First-principles data

monoclinic cesium zinc indium telluride CsZnInTe<sub>3</sub> in C2/c, No. 15 / DFT-r2SCAN / net moment 0.0 μB/atom
rhombohedral calcium yttrium hafnium nitride CaYHf<sub>2</sub>N<sub>4</sub> in R-3m, No. 166 / DFT-r2SCAN / least plasma energy over polarisations 3.02 eV / ratio of the second-greatest to the greatest of the three principal plasma energies 1 / share of sunlight that a flat surface absorbs 52 % / transmittance of daylight through a film 10 nm thick 94 % / plasmonic quality −ε1/ε2 at 633 nm 0.00 / reflectance at 633 nm 16 %
cubic titanium nitride Ti<sub>8</sub>N<sub>7</sub> in Fm-3m, No. 225, spin-orbit: if heavy / r2SCAN with the coupling to phonons / Sommerfeld coefficient γ in r2SCAN, with any correction for spin-orbit coupling 49.13 mJ/(mol K²)
orthorhombic potassium cadmium phosphide KCdP<sub>3</sub> in P2<sub>1</sub>2<sub>1</sub>2<sub>1</sub>, No. 19 / DFT-r2SCAN / density 3.38 g/cm³ / energy above competing phases 102 meV/atom / cohesive energy 2.71 eV/atom